{"compound": "HfZrO4", "space_group": "Pc", "system": "silver replacing hafnium, polar orthorhombic phase, Hf and Zr in alternate (001) planes, charge +1, spin 1, about C1 symmetry, nucleus: Ag with 5 O at 1.98 to 2.52 Å, part of the defect, 2.52 Å from the atom with the most spin", "method": "DFT-HSE06", "remark": "transition-metal guests' couplings missed their lab check; a lower, rearranged state exists; the orbital term is left out, and may be large", "¹⁰⁷Ag dipolar hyperfine coupling T (A∥ = a_iso + 2T) [MHz]": -2.81}
{"compound": "3C-SiC", "system": "silver replacing silicon, 3C polytype, charge +1, spin 1, about C3v symmetry, nucleus: Ag with 4 C at 2.13 to 2.14 Å, part of the defect, 2.13 Å from the atom with the most spin", "method": "DFT-HSE06", "remark": "transition-metal guests' couplings missed their lab check; the orbital term is left out, and may be large", "¹⁰⁷Ag dipolar hyperfine coupling T (A∥ = a_iso + 2T) [MHz]": 12.5}